Relaxed structures from a DFT study of interstitial H in amorphous In-Sn oxide (In:Sn = 1:1)

They can include metastable forms and reference structures, such as a clean host or a free molecule. Learned potentials proposed many of the starting structures, and made any amorphous part.

A periodic cell (HIn28O98Sn28, charge -1), relaxed in HSE06:
155
Lattice="12.6437 0 0 0 12.6437 0 0 0 12.6437" pbc="T T T"
Sn 0.074 0.312 0.074
In 6.764 6.071 0.393
O 10.856 6.674 0.484
In 7.712 9.659 0.583
O 11.089 3.885 0.728
O 1.228 4.233 0.679
Sn 3.29 4.992 0.784
O 2.464 6.798 0.8
O 10.909 0.426 1.029
O 6.4 8.036 0.992
O 1.214 11.526 0.964
In 8.628 0.51 1.23
O 0.429 8.497 1.155
O 3.372 9.516 1.169
O 3.287 2.888 1.274
O 8.374 5.022 1.334
O 5.136 5.214 1.514
O 3.919 12.497 1.53
In 10.88 8.389 1.635
O 0.718 1.513 1.744
In 5.205 2.128 1.712
O 6.155 10.511 1.787
O 6.657 0.692 1.983
O 8.941 2.424 2.11
In 11.109 2.129 2.154
Sn 4.957 8.89 2.191
In 11.056 5.405 2.257
Sn 0.77 10.139 2.269
O 11.423 10.277 2.348
O 8.903 9.028 2.372
Sn 1.503 3.331 2.466
In 2.372 0.48 2.747
O 2.614 4.995 2.835
In 1.911 7.064 2.849
Sn 5.514 11.987 2.934
O 12.301 3.714 3.136
Sn 8.073 3.959 3.126
O 8.816 12.077 3.083
O 12.501 6.689 3.168
O 6.103 3.27 3.342
O 3.978 7.424 3.322
O 4.553 1.08 3.646
O 7.277 5.773 3.635
O 10.074 7.089 3.586
O 1.625 8.986 3.61
Sn 9.848 10.448 3.624
In 5.045 5.393 3.69
O 6.287 8.333 3.705
O 4.394 10.414 3.75
O 1.464 11.536 3.662
O 9.899 4.425 3.816
Sn 8.144 7.69 3.914
O 2.134 2.161 3.954
O 10.751 1.717 4.183
In 9.09 0.619 4.773
O 11.454 9.214 4.82
O 8.582 9.545 4.833
Sn 2.62 10.307 4.798
O 10.644 11.712 4.926
O 6.439 12.491 4.872
Sn 5.89 1.862 5.008
Sn 11.302 3.462 4.976
Sn 11.598 7.22 4.988
O 7.867 2.405 5.052
In 5.05 8.13 5.324
O 12.072 5.207 5.504
O 0.841 7.306 5.832
O 7.893 7.36 5.896
O 3.407 11.751 5.935
In 2.204 2.277 6.016
O 0.077 2.409 6.01
O 3.203 8.763 5.963
Sn 11.676 10.645 6.234
O 2.45 4.356 6.287
O 1.093 10.253 6.304
O 4.494 2.381 6.437
O 6.012 9.595 6.396
In 5.467 11.51 6.471
O 10.342 3.056 6.73
O 6.652 4.463 6.734
In 4.523 4.74 6.785
Sn 0.94 5.508 6.792
In 8.031 9.451 6.833
O 9.451 0.557 6.898
O 10.904 7.084 6.891
O 5.323 6.843 6.996
Sn 11.412 1.33 7.141
In 8.217 3.095 7.191
O 12.273 12.239 7.158
O 6.689 1.267 7.3
Sn 1.637 8.519 7.29
O 10.102 9.949 7.284
Sn 7.532 6.185 7.399
O 2.015 1.122 7.655
H 5.074 7.359 7.783
In 2.38 11.717 7.777
O 9.006 4.959 7.876
O 1.969 6.711 8.074
O 7.357 11.147 8.069
O 4.609 12.081 8.293
O 0.19 4.728 8.427
O 8.255 7.995 8.446
Sn 10.558 8.336 8.371
Sn 8.199 0.276 8.493
O 12.56 9.135 8.461
Sn 5.054 1.432 8.569
O 2.679 9.647 8.58
In 10.827 4.92 8.739
O 3.978 4.935 8.864
O 11.885 1.784 8.985
O 8.654 2.196 9.076
O 6.69 6.052 9.177
O 5.365 8.766 9.356
O 5.886 3.062 9.471
O 1.168 11.799 9.466
In 1.263 1.339 9.645
O 10.681 6.779 9.648
O 3.506 1.596 9.766
In 2.098 5.322 9.802
In 6.06 10.924 9.838
O 6.572 0.387 9.888
O 9.602 12.464 9.862
O 10.22 9.358 10.047
Sn 7 7.784 10.24
Sn 3.576 9.006 10.237
Sn 0.262 10.196 10.245
Sn 5.446 4.896 10.291
In 10.335 1.748 10.409
O 1.471 3.305 10.591
O 10.688 4.019 10.71
O 2.731 7.285 10.708
O 7.306 9.639 11.018
O 4.363 10.674 11.05
In 6.941 2.151 11.068
O 12.293 8.449 11.198
O 0.587 5.805 11.27
O 5.609 6.658 11.346
In 9.809 10.979 11.294
Sn 10.315 7.701 11.385
O 1.905 9.664 11.368
O 3.782 4.462 11.544
O 8.403 7 11.501
O 11.897 11.47 11.461
O 7.061 4.29 11.598
O 12.074 1.897 11.655
In 3.299 2.296 11.705
O 1.928 0.615 11.799
Sn 12.547 3.934 11.804
O 8.819 1.976 11.97
Sn 1.243 7.642 12.091
O 5.292 1.953 12.301
In 9.167 4.04 12.339
O 9.838 9.233 12.609
In 3.135 11.241 12.639
O 8.376 11.574 12.63
